DFT results

crystal; symmetry; system; theory; result
Ga2AlN3; P3m1; O_N (next to 4 Ga), under +4.5% of biaxial strain in the (0001) plane ({111} on the underlying cubic axes), 1 in 12; MACE-MPA-0 (machine-learned potential); substitution energy -2.12 eV
Mg2Pb; Fm-3m; Al substituting for Pb, 12.5% Al; r²SCAN; "lattice parameter along the a axis 6.800 Å; average bond length at the dopant site (8 nearest neighbors) 2.846 Å; ΔV_atom/V_atom -1.001 %"